DFT results

r2SCAN with a full core hole predicts that an O atom (neighbours Ga at 1.79 Å (which has 4 O), Zn at 1.92 Å (4 O), Zn at 1.93 Å (4 O)) in amorphous oxide of Ga and Zn in the atomic ratio 1:5 (sample 2, generated by quenching, no defect introduced, smeared by 1 eV, energy axis anchored to the peak position measured for ZnO) (remark: not checked against measurements; a learned potential made the glass) has an O K-edge XAS peak cross-section (1st of 2 peaks) of 1.10 Mb and an O K-edge absorption cross section at the 2nd of 2 peaks of 0.44 Mb.
LAK with a full core hole on r2SCAN geometries gives an O atom (neighbours Ga at 1.96 Å (which has 5 O), Zn at 2.09 Å (6 O), In at 2.19 Å (6 O), In at 2.23 Å (6 O)) in non-crystalline InGaZnO4 formed by cooling at 270 kelvin per picosecond (sample 7, generated by quenching, no defect introduced, smeared by 1 eV, energy axis anchored to the peak position measured for ZnO) (remark: not checked against measurements; a learned potential made the glass) an O K-edge XAS peak cross-section (1st of 4 peaks) of 0.94 Mb, an O K-edge absorption cross section at the 2nd of 4 peaks of 0.96 Mb, an oxygen K-edge X-ray absorption cross section at peak 3 of 4 of 0.67 Mb and an oxygen K-edge X-ray absorption cross section at peak 4 of 4 of 0.31 Mb.